DFT results

Ni<sub>3</sub>Al in #221, O atoms dispersed at random in the lattice interstices, concentration of 5.8 per 100 lattice sites, magnetic moments initialized parallel, no lattice vibrations, isotropic average by PBEsol + Kubo-Greenwood (remark: not checked against measurements; any ferromagnetism of this host is weak, and may not be real) → residual resistivity of one spin channel alone (spin parallel to the starting moments) 320 μΩ cm, residual resistivity of one spin channel alone (spin antiparallel to the starting moments) 200 μΩ cm